Simulation summary

Within PBEsol+DMFT, a neutral S vacancy (V$_\text{S}$) (3-fold site) in Mn$_{4}$GeS$_{8}$ (#166) (periodic cell with 26 atoms) is found to have a largest lasting moment of a d shell in the paramagnet of 4.163 μB and a largest instantaneous moment of a d shell of 4.244 μB.

Within PET-OMAD-S (machine-learned potential), Ta$_{4}$ZrC$_{5}$ (#139) is found to have a bulk modulus of 287 GPa.

Within GGA-PBEsol, neutral Al on the In site (Al$_\text{In}$) (site 1 of 2) in ordered In$_{0.6}$Al$_{0.4}$Sb (#8) (30 atoms per supercell, pure elements as reference) is found to have a formation energy of -0.1 eV.

Within HSE, neutral Y on the Mg site (Y$_\text{Mg}$) (site 1 of 2) in Y$_{3}$Mg$_{2}$ (#123) (periodic cell with 40 atoms) is found to have a density of states within about 0.4 eV of the Fermi level of 0.991 states/eV per atom.